Computed values

Formula & Space group & Theory & V/N [Å³/atom] \\
\hline
Al$_2$CuNi & R3m, no. 160 & MACE-MPA-0 (machine-learned potential) & 14 \\